{"formula": "hydroxylated α-cristobalite SiO2(101) (single silanols, 4.9 OH/nm²)", "case": "band of the O-H stretch of weakly hydrogen-bonded OH bonded to Si (the lower in wavenumber of 2 such; one mode per cell) at the reacting site before the step O-H* + Ru(EtCp)(dmpd) → O-Ru(EtCp)* + Hdmpd (dmpd = 2,4-dimethylpentadienyl), 1.6 nm² cell", "xc": "r²SCAN+rVV10", "remark": "such values missed their lab check in r2SCAN+rVV10; rough for a hydrogen-bonded group", "anharmonic wavenumber (Morse estimate) [cm-1]": 3500}